{"formula": "Si(100)-(2×1):Br with one Br per dimer Si atom", "case": "one impact of a neutral 50 eV Ar atom, incident at 30° from the normal, on a line that passes 1.73 Å from Br 2.1 Å above the top and 1.54 Å from Si 1.2 Å below the top, slab at 0 K, depths below the host's highest atom, negative above it", "xc": "r2SCAN molecular dynamics", "remark": "the slab is thin for this impact; one trajectory, not a mean", "depth coordinate of the projectile at time 27.5 fs [Å]": -1.57, "depth coordinate of the projectile at time 32.3 fs [Å]": -0.98, "depth coordinate of the projectile at time 53.1 fs [Å]": 1.44, "depth coordinate of the projectile at time 222 fs [Å]": 2.84, "depth coordinate of the projectile at time 384 fs [Å]": 4.65, "depth coordinate of the projectile at time 555 fs [Å]": 3.67}